First-principles data

We ran r²SCAN+rVV10 on SF6 adsorbed on α-cristobalite SiO2(101) with 2.4 OSiMe3 and 2.4 OH per nm² (coverage 0.61 per nm², intact) (remark: one of several forms of this termination) and found that its E_def,surf is 0.01 eV, its adsorbate distortion energy is 0.00 eV, its adsorbate-surface interaction energy relative to the deformed fragments is -0.26 eV and its dispersion component of the adsorption energy from the nonlocal correlation functional is -0.20 eV.